{"formula": "surface reaction (CH3)3CNH2_ads → (CH3)3CNH_ads + H_ads on Mo(110) with 1.7 × 10¹⁴ cm⁻² of preadsorbed C6H6", "case": "slab cell with a surface area of 1.75 nm²", "xc": "harmonic transition-state theory on r²SCAN+rVV10//rev-vdW-DF2", "remark": "the same calculation in rev-vdW-DF2 missed its lab check on clean surfaces' barriers; any barrier to entering the layer is left out; may be too fast, as any rise to the separated fragments isn't counted", "log10 of the reactive sticking coefficient at 300 °C, neglecting site blocking by the layer": 0.0}
{"formula": "reaction Ni(CH2CHCH2)(Cp)* → Ni(CH2CHCH)(Cp)* + H* on Al/Ni-terminated NiAl(110) precovered with 2.1 CH3CH(CH2)CH3 per nm²", "case": "slab cell with a surface area of 0.94 nm²", "xc": "harmonic transition-state theory on RPBE//rev-vdW-DF2", "remark": "may be too fast, as any rise to the separated fragments isn't counted", "log10 of the reactive sticking coefficient at 300 °C, neglecting site blocking by the layer": -22.7}
{"formula": "reaction Ru(acac)2(CO)2* → Ru(acac)(CO)2* + acac* on Ru(0001) precovered with 5.7 CO per nm²", "case": "1.59 nm² cell, acac: acetylacetonate", "xc": "harmonic transition-state theory on rev-vdW-DF2", "remark": "this method missed its lab check on clean surfaces' barriers; a lower path may have been missed; any barrier to entering the layer is left out; DFT didn't follow the whole path; may be too fast, as any rise to the separated fragments isn't counted", "log10 of the reactive sticking coefficient at 300 °C, neglecting site blocking by the layer": 0.0}
{"formula": "formation of CH2CH2I* and H* from CH3CH2I* on the Ir(111) slab with Cp preadsorbed at a surface density of 1.9 nm⁻²", "case": "slab cell with a surface area of 1.61 nm²", "xc": "harmonic transition-state theory on optB88-vdW//rev-vdW-DF2", "remark": "the same calculation in rev-vdW-DF2 missed its lab check on clean surfaces' barriers; the layer has a lower arrangement that the search missed; any barrier to entering the layer is left out; further bonds break past the saddle", "log10 of the reactive sticking coefficient at 300 °C, neglecting site blocking by the layer": 0.0}
{"formula": "H transfer from adsorbed CH3CH2OH to the surface, leaving adsorbed CH2CH2OH, on Rh(111) already bearing 1.9 MeCp ligands per square nanometer", "case": "slab cell with a surface area of 1.57 nm²", "xc": "harmonic transition-state theory on optB88-vdW//rev-vdW-DF2", "remark": "the same calculation in rev-vdW-DF2 missed its lab check on clean surfaces' barriers; any barrier to entering the layer is left out", "log10 of the reactive sticking coefficient at 300 °C, neglecting site blocking by the layer": -4.4}
{"formula": "reaction Si2H6* → SiH3SiH2* + H* on Si-terminated MnP-type RhSi(011) (axes b < a < c) precovered with 4.4 CH2CHCH2 per nm²", "case": "slab cell with a surface area of 1.58 nm²", "xc": "harmonic transition-state theory on RPBE//rev-vdW-DF2", "remark": "the barrier may be too high, as the path starts above the reactants' lowest state; the layer rearranges into a higher form than its reference, and a lower one may exist; the saddle is mainly another motion than the bond's breaking", "log10 of the reactive sticking coefficient at 300 °C, neglecting site blocking by the layer": -26.1}
{"formula": "elementary step SiCl4* → SiCl3* + Cl* on the Co/Si-terminated CoSi(100) surface precovered by 1.3 iPr-amd nm⁻²", "case": "1.56 nm² cell, iPr-amd: N,N'-diisopropylacetamidinate", "xc": "harmonic transition-state theory on r²SCAN+rVV10//rev-vdW-DF2", "remark": "the same calculation in rev-vdW-DF2 missed its lab check on clean surfaces' barriers; any barrier to entering the layer is left out; DFT didn't follow the whole path; the slab's lower magnetic state isn't used; may be too fast, as any rise to the separated fragments isn't counted", "log10 of the reactive sticking coefficient at 300 °C, neglecting site blocking by the layer": -3.8}
{"formula": "MoO2Br2* → MoOBr2* + O* step on Si-terminated t-MoSi2(112) at a N(CH3)2 precoverage of 4.0 nm⁻²", "case": "slab cell with a surface area of 1.24 nm²", "xc": "harmonic transition-state theory on rev-vdW-DF2", "remark": "this method missed its lab check on clean surfaces' barriers; the surface itself rearranges; any barrier to entering the layer is left out; may be too fast, as any rise to the separated fragments isn't counted", "log10 of the reactive sticking coefficient at 300 °C, neglecting site blocking by the layer": 0.0}